interstitial H near the interface of orthorhombic Hf0.5Zr0.5O2(100) on amorphous Al2O3, 5.4 Å into the amorphous Al2O3 from interface 2, bonded to 1 O at charge +1, bonded to 2 Al at charge -1; TASK (remark: one site in one model; its depth differs with its charge; the same calculation in HSE06 missed its lab check); transition level above valence band of orthorhombic Hf0.5Zr0.5O2 (+1/-1) 3.49 eV